| Crystal | Space group | System | Functional | Result |
|---|---|---|---|---|
| B2 cobalt aluminide | Pm-3m, #221 | (110) face | PET-MAD, on a structure that it relaxed and DFT didn't | ΔE_ads of Cl* (MLFF energy, MLFF-optimised geometry) -1.22 eV; energy of adsorption of OH from a machine-learning force field (MLFF) at the MLFF-relaxed geometry -0.72 eV; MLP-predicted Ead of Cl minus that of OH on the MLP-relaxed structure -0.50 eV |
| MgCoAs | Pnma | (101) surface | PET-MAD, on a structure that it relaxed and DFT didn't | ΔE_ads of Cl* (MLFF energy, MLFF-optimised geometry) -2.21 eV |